m-Hf₀.₅Zr₀.₅O₂ (111) slab in vacuum (P21/c, 6 cation layers), Hf and Zr in alternate planes, bare, doped with 1 Ge for Hf per 49 Å² cell, dopants in the outermost cation layer by r2SCAN+rVV10 (remark: not checked against measurements; includes a lasting rearrangement of the host) => mean effective coordination number of Ge 3.8, mean bond length of Ge 1.777 Å, mean Bader charge of Ge 2.38 e, mean change in the bond vectors far from the dopants 0.01 Å
m-ZrO₂ (-111) slab in vacuum (P21/c, 6 cation layers), with 2 H2O taken up on each face, doped with 1 Ge for Zr per 44 Å² cell, dopants in the outermost cation layer by r2SCAN+rVV10 (remark: not checked against measurements) => mean effective coordination number of Ge 4.9, mean bond length of Ge 1.843 Å, mean Bader charge of Ge 2.50 e, mean change in the bond vectors far from the dopants 0.02 Å